## rhombohedral Sc$_{3}$AlN$_{4}$ [R$\bar{3}$m], (11$\bar{2}$0) face, 7.8 Å thick film
rev-vdW-DF2 results
remark: doubtful: it includes the strain energy of another functional's geometry
surface energy: 3.00 J/m²

## L11 PtCu, (10$\bar{1}$0) face, 6.3 Å thick film
AM05 results
remark: doubtful: it includes the strain energy of another functional's geometry
surface energy: 2.11 J/m²

## tetragonal VMoC [I$\bar{4}$m2], (1 0 0) face, 4.2 Å thick film
GGA-PBEsol results
surface energy: 2.39 J/m²

## rhombohedral lithium niobate [R3c], (11$\bar{2}$0) face, 7.7 Å thick film
SevenNet-l3i5 (machine-learned potential) results
surface energy: 0.94 J/m²

## trigonal MgCdSe$_{2}$ [P3m1], (11$\bar{2}$0) face, 6.5 Å thick film
GGA-PBEsol results
remark: doubtful: it includes the strain energy of another functional's geometry
surface energy: 0.41 J/m²

## trigonal GaInAsBi [P3m1], (11$\bar{2}$0) face, 4.3 Å thick film
GGA-PBEsol results
surface energy: 0.37 J/m²

## orthorhombic RuPt [Pmn2$_{1}$], (1 0 0) face, 6.8 Å thick film
GGA-PBEsol results
surface energy: 2.88 J/m²

## rhombohedral Zn$_{2}$STe [R3m], (11$\bar{2}$0) face, 6.1 Å thick film
GGA-PBE results
remark: doubtful: it includes the strain energy of another functional's geometry
surface energy: 0.22 J/m²

## NaAlGe [P4/nmm], (100) surface, 4.2 Å film
SevenNet-l3i5 (machine-learned potential) results
surface energy: 0.50 J/m²

## Ag (silver), (0 0 1) face, 6.1 Å thick film
SCC-DFTB (tight binding) results
surface energy: 1.25 J/m²
expt.: Ag (Fm-3m): mean surface energy 1.13 J/m² (solid-vapor interface)

## rhombohedral MgScAlO$_{4}$ [R3m], (11$\bar{2}$0) face, 6.5 Å thick film
revPBE results
remark: doubtful: it includes the strain energy of another functional's geometry
surface energy: 1.13 J/m²

## BaFe2P2 [I4/mmm], (101) surface, 14.5 Å film
revPBE results
remark: doubtful: it includes the strain energy of another functional's geometry
surface energy: 1.27 J/m²

## tetragonal Ni$_{2}$MnGa [I4/mmm], (1 0 0) face, 5.6 Å thick film
GGA-PBEsol results
surface energy: 2.10 J/m²

## Heusler Ni$_{2}$MnSn, (1 1 0) face, 4.2 Å thick film
MACE-MPA-0 (machine-learned potential) results
surface energy: 1.20 J/m²

## WC-type niobium nitride [P$\bar{6}$m2], (11$\bar{2}$0) face, 7.4 Å thick film
GGA-PBEsol results
remark: doubtful: it includes the strain energy of another functional's geometry
surface energy: 3.17 J/m²

## tetragonal LiMnPO$_{4}$ (lithium manganese phosphate) [I$\bar{4}$], (1 0 0) face, 7.2 Å thick film
LDA results
remark: doubtful: it includes the strain energy of another functional's geometry
surface energy: 0.83 J/m²